Calculated properties

Compound	Case	Functional	Remark	Cl 2p3/2 binding energy shift relative to Cl bonded to Zn in gas-phase ZnCl2 [eV]	Initial-state contribution to the Cl 2p3/2 core-level shift relative to Cl bonded to Zn in gas-phase ZnCl2 [eV]	Final-state component ΔE_final of the Cl 2p3/2 shift from Cl bonded to Zn in ZnCl2 gas [eV]
clean surface of InGaZnO4 in the amorphous phase	Cl atom (bonded to Zn, and to In of the surface) of intact adsorbed ZnCl2, adsorbed at an areal density of 0.86/nm²	r²SCAN ΔSCF on r²SCAN+rVV10 geometries	not checked against measurements; one small patch, and a learned potential made the glass	-1.50	0.19	-1.69